Q: What does r2SCAN+rVV10 give for a self-trapped hole (STH) in BaBi₂O₄ [C2/m]?
A: The trapping energy E_trap is 0.50 eV, the height of the level above the top of the valence band is 1.43 eV, the lattice distortion energy is 0.93 eV and the activation energy for hopping is 0.20 eV.

Q: What does DFT-r2SCAN give for a self-trapped hole (STH) in Ge₂SiO₆ [C2/c]?
A: The trapping energy E_trap is 0.78 eV, the height of the level above the top of the valence band is 2.20 eV and the lattice distortion energy is 1.42 eV.